Simulation summary

r2SCAN meta-GGA run on SiC (carborundum) (space group F-43m), Si-site Be in the core of the 90° Si-core Shockley partial, Burgers vector 1/6⟨112⟩, line along ⟨110⟩, glide plane (111), core structure: glide set, with the double-period reconstruction, one defect per 12.3 Å of line (remark: not checked against measurements) finished: core-site defect level (+1/0) above bulk E_v = 0.62 eV, (0/-1) transition level above the bulk valence band maximum for the defect in bulk material = 0.18 eV, (-1/-2) transition level above the bulk valence band maximum for the defect in bulk material = 0.92 eV
r2SCAN meta-GGA run on Si (elemental silicon) (space group Fd-3m), La_i at the core of the undissociated screw dislocation, Burgers vector 1/2⟨110⟩, line along ⟨110⟩, core structure: glide set, reconstructed with a double period, one defect per 15.4 Å of line (remark: not checked against measurements) finished: core-site defect level (+1/0) above bulk E_v = 0.42 eV, (+1/0) transition level above the bulk valence band maximum for the defect in bulk material = 0.43 eV, (0/-1) transition level above the bulk valence band maximum for the defect in bulk material = 0.70 eV